First-principles data

Calculations on interstitial H (charge +1; 2.9 Å into the 4H-SiC from the interface; nearest its centre are H at 0.0 Å, C at 1.1 Å and Si at 1.7 Å) in a stack of SiO2 on 4H-SiC(1-100) with PBEsol on HSE06 geometries (remark: atoms' shifts narrowly missed their lab check; one small model of the interface) yield a defect-induced initial-state C 1s binding-energy shift for one atom 2.7 Å from the defect center (higher-valued of 2 site types at that distance) of 0.86 eV, a defect-induced Si 2p core-level binding-energy shift without final-state effects, for an individual atom 2.9 Å from the defect centre of 0.55 eV, a defect-induced C 1s core-level binding-energy shift without final-state effects, for an individual atom 2.9 Å from the defect centre of 0.46 eV, a defect-induced C 1s core-level binding-energy shift without final-state effects, for an individual atom 3.0 Å from the defect centre of 0.47 eV, an initial-state Si 2p BE shift due to the defect for the atom with the lower of 2 distinct values 3.1 Å from its center of 0.58 eV and a defect-induced initial-state Si 2p binding-energy shift for one atom 3.1 Å from the defect center (higher-valued of 2 site types at that distance) of 0.64 eV.
With PBEsol ΔSCF on r2SCAN+rVV10 geometries, we obtain for an O atom (bonded to C) of intact adsorbed Co(CO)3(NO) on pristine molybdenum (110) substrate (adsorbed at an areal density of 0.89/nm²) (remark: not checked against measurements; a charge-transfer final state, so the main line may lie higher) a BE(O 1s) + Φ(adsorbate-free surface) − BE(O 1s, O bonded to C in Co(CO)₃(NO) gas) of -2.90 eV.
Calculations on the metathesis reaction NbF₅ + Ga(CH₃)₃ → Nb(CH₃)F₄ + Ga(CH₃)₂F in the gas phase with collision-limit rate theory on PBE0-D3(BJ)//ωB97X-D3(BJ) (remark: not checked against measurements; no saddle was found, and the real rate may be far lower) yield a log10 rate constant (upper bound, cm3 molecule-1 s-1, 100 °C, high-P limit) of -12.4, a log10 rate constant (upper bound, cm3 molecule-1 s-1, 200 °C, high-P limit) of -11.6, a log10 rate constant (upper bound, cm3 molecule-1 s-1, 300 °C, high-P limit) of -11.0 and a log10 rate constant (upper bound, cm3 molecule-1 s-1, 400 °C, high-P limit) of -10.6.
With r2SCAN+rVV10, we obtain for a 2-atom Sb cluster on β-Si3N4(10-10) with 4.5 NH2 and 4.5 NH per nm² (lowest form found, unreacted with the surface) (remark: this method missed its lab check; may include a change of the surface itself) a per-atom dissociation energy of the supported cluster into isolated adatoms of 1.39 eV, an energy cost of splitting off one atom as an isolated adatom of 2.79 eV and a cluster binding energy per atom with respect to atoms in vacuum (> 0 if bound) of 1.81 eV.
Calculations on a Ca–vacancy defect pair (Ca(Zr)–V(O)) in monoclinic ZrO₂ (charge -1, spin 1/2, on the O site with 3 Zr at a mean 2.09 Å, about C1 symmetry, nucleus: Ca with 6 O at 2.19 to 2.36 Å, part of the defect, 4.06 Å from the atom with the most spin) with r2SCAN on HSE06 geometries yield a ⁴³Ca quadrupolar coupling constant C_Q of -4.87 MHz and a ∫(ρ↑ − ρ↓) dV over the atom's Voronoi cell of 0.106 electrons.
Calculations on Ni on the B site (Ni(B)) in c-BN (net spin moment: 2 μB for charge -1, 1 μB for charge -2) with DD-r2SCAN (remark: such values missed their lab check) yield a Franck–Condon energy E_FC in final charge state -1, from the ground-state geometry of initial charge state -2 of 0.48 eV, a HR factor, q = -1, starting at the q = -2 geometry of 5.3, a ħΩ (charge -1, -1/-2 configuration coordinate) of 76 meV, a Franck–Condon energy E_FC in final charge state -2, from the ground-state geometry of initial charge state -1 of 0.46 eV, a HR factor, q = -2, starting at the q = -1 geometry of 5.1 and a ħΩ (charge -2, -1/-2 configuration coordinate) of 74 meV.
With transition-state theory on RPBE-D3(0) on r2SCAN+rVV10 geometries, we obtain for one Br atom on a free-standing graphene sheet with a double-vacancy defect (remark: not checked against measurements; bonds of the sheet break open; the atom probably desorbs more easily than it passes; rough, by a factor of ten or more; no tunnelling) a log₁₀ of the rate in s⁻¹ of crossing the membrane's permeation barrier from the landing site (T = 25 °C) of -34.2 and a log₁₀ of the rate in s⁻¹ of crossing the membrane's permeation barrier from the landing site (T = 400 °C) of -8.7.
With r2SCAN on HSE06 geometries, we obtain for a Si–Zr defect pair (Si(Al)–Zr(Al)) in sapphire (Al₂O₃) (charge -1, spin 1/2, about C1 symmetry, nucleus: Al with 6 O at 1.73 to 2.03 Å, 2.89 Å from the atom with the most spin) (remark: this charge is never the stable one) a ²⁷Al quadrupolar coupling constant of -10.5 MHz and a ∫(ρ↑ − ρ↓) dV over the atom's Voronoi cell of 0.006 electrons.